Calculated properties

We ran DFT (r2SCAN) on ZnInSbTe (Pca2_1, orthorhombic) (temperature: 300) and found that its lattice thermal conductivity in its best direction at 300 K by the Boltzmann equation in r2SCAN is 7.06 W/(m K), its mean lattice thermal conductivity with one isotope of each element at 300 K by the Boltzmann equation in r2SCAN is 6.72 W/(m K), its share of the heat-carrying phonons' scattering that is by four-phonon collisions at 300 K by the Boltzmann equation in r2SCAN is 14.2 %, its free path beyond which half of the heat is carried at 300 K by the Boltzmann equation in r2SCAN is 160.9 nm, its lattice thermal conductivity along a at 300 K by the Boltzmann equation in r2SCAN is 6.41 W/(m K) and its lattice thermal conductivity along b at 300 K by the Boltzmann equation in r2SCAN is 6.46 W/(m K).